Crystal & Case & Method & Remark & Change in the cell's outward dipole (at the transition state, from the surface before the step) [e Å] \\
\hline
α-cristobalite SiO₂(101) surface with 4.9 single silanols/nm² & etch step (*O)3Ti(OH) + HCl(g) → (*O)3TiCl + H2O(g) (HCl replacing OH; Ti in place of the reacting Si atom), 1.63 nm² cell & r2SCAN+rVV10 & the saddle covers only a later part of the step & -0.08 \\